crystal	space group	system	method	remark	result
Cd4SSeTe2	Pmm2	neutral S vacancy, 32-atom cell, from the pure elements	r2SCAN+D3(BJ)	doubtful: it includes the strain energy of another functional's geometry	formation energy E_f 2.93 eV
Co2Fe3Mn	Cmmm	-	vdW-DF-cx	-	net spin moment 2.19 Bohr magnetons per atom
Cl3Np(0001)	P6_3/m	6.3 Å film	HSEsol	-	maximum atom-resolved spin moment 3.961 μB
Ag3Al4CuO8	R-3m	-	DFT-PBEsol	-	mean electronic dielectric constant ε_∞ 5.943; zero-frequency electronic refractive index (directional average) 2.438
IrTa(110)	P4/mmm	10.1 Å film	mBEEF	-	average DOS within approximately ±0.2 eV of the Fermi level 1.041 states/eV per atom
Al5IrNi2Rh2(11-20)	R3m	8.3 Å film	HSE12s	-	theoretical bandgap energy 0.00 eV
Ca2CuNi3Si2(11-20)	P3m1	6.0 Å film	DFT-HSE06	-	theoretical bandgap energy 0.00 eV
Ba4Ge2O	P2_1/m	-	HSE12s	-	average DOS within approximately ±0.4 eV of the Fermi level 0.247 states/eV per atom